First-principles data

When CHf4N3 (P-3m1) is calculated with DFT-r2SCAN, the mean atomic volume is 11.9 Å^3/atom.
When CuTe2Zr6(10-10) surface (P-62m) (19.7 Å film) is calculated with PET-OMat-S (machine-learned potential), the surface energy is 1.08 J/m2.
We ran DFT-r2SCAN on CrS3Sc (R-3) and found that its maximum site-projected spin moment is 2.870 μ_B.
When Mg5SeSrTe5 (Cm) is calculated with PET-OMAD-S+D3(BJ) (machine-learned potential), the ΔHf is -1.04 eV/atom.
When Ag2Au8Cr(001) surface (P-1) (15.1 Å film) is calculated with DFT-PBEsol (remark: not the ground state), the mean nearest-neighbour distance is 2.787 Å, the z_max − z_min of the slab's atomic positions is 14.03 Å and the minimum atomic pair distance r_min is 2.727 Å.
We ran BLYP on a Bi atom occupying a Se lattice site (Bi_Se) in AsLaSeSr (R3m) (1 in 7) (remark: doubtful) and found that its total magnetization of the cell is 0.329 μ_B and its maximum site-projected spin moment is 0.099 μ_B.
We ran r²SCAN+D3(BJ)-ATM on O6TiZr2(100) surface (P42/mnm) (4.8 Å film) and found that its surface energy is 1.24 J/m2.
We ran DFT-r2SCAN on Hg2S2Se3Te5Zn8 (C2) and found that its ΔHf is -0.59 eV/atom.